Computed values

| crystal | symmetry | system | method | remark | minimum H-C distance [angstrom] | d(H–nearest ideal C site) [angstrom] |
|---|---|---|---|---|---|---|
| vanadium monocarbide | Fm-3m, #225 | H in an interstitial position (Hᵢ), most stable site, H next to 1 C | DFT-r2SCAN | run without spin, though r2SCAN would give the crystal moments | 1.13 | 1.07 |